DFT results

| Formula | Case | Theory | Remark | C_Q(¹¹⁵In) [MHz] | Quadrupolar asymmetry |
|---|---|---|---|---|---|
| amorphous InGaZnO4 (a-InGaZnO4) | In atom (with a share of the trapped electrons; neighbours O at 2.21, 2.25, 2.26 and 2.28 Å; nearest metal In at 2.83 Å; 1.59 Å from the defect) at an O vacancy holding one H (charge -1; as H on metal; the missing O was bonded to 3 In and 1 Ga; nearest metals In at 1.6 Å, In at 1.8 Å, In at 2.2 Å, Zn at 3.5 Å and Ga at 3.6 Å) | r²SCAN | such values missed their lab check, which had only other elements; a learned potential made the glass; metals trap two of the electrons, and in HSE06 such forms are almost never as stable as charge +1 | -202 | 0.47 |